DFT results

monoclinic NbAlO4 / r²SCAN (remark: doubtful) / hole mass (harmonic mean over directions) 2.955 m_e
Al4CO4 (Cmc2_1) / r²SCAN (remark: doubtful) / hole mass (harmonic mean over directions) 5.219 m_e
Pb8S3Se4Te (P4/mmm) / SCAN (remark: doubtful: the gap is so narrow that the bands may be inverted) / hole mass (harmonic mean over directions) 0.168 m_e
alpha-SrSiO3 (C2/c), under biaxial strain of -0.5% in the (010) plane / r²SCAN (remark: doubtful) / hole mass (harmonic mean over directions) 4.379 m_e
C3H6MoN2O6 (P21/m), at 4.5 GPa / r²SCAN+rVV10 (remark: doubtful) / hole mass (harmonic mean over directions) 2.594 m_e
C8H6Cl4 (P-1) / LDA / hole mass (harmonic mean over directions) 4.349 m_e
Hg3AsI3 (Pm) / mBJ / hole mass (harmonic mean over directions) 0.187 m_e
Mo4MgCa3O16 (C2), +4.5% shear deformation between [001] and [010] / PBEsol (remark: doubtful) / hole mass (harmonic mean over directions) 3.534 m_e
C7H8N4Te (P2_1), P = 3 GPa / BEEF-vdW / hole mass (harmonic mean over directions) 1.870 m_e
α-Al2SrO4, under biaxial strain of -0.5% in the (100) plane / PBEsol (remark: doubtful) / hole mass (harmonic mean over directions) 4.463 m_e
SnMgS3 (C2/c) / r²SCAN (remark: doubtful) / hole mass (harmonic mean over directions) 1.362 m_e
CuLiK4AsP (Cm) / AK13 (remark: doubtful) / hole mass (harmonic mean over directions) 6.655 m_e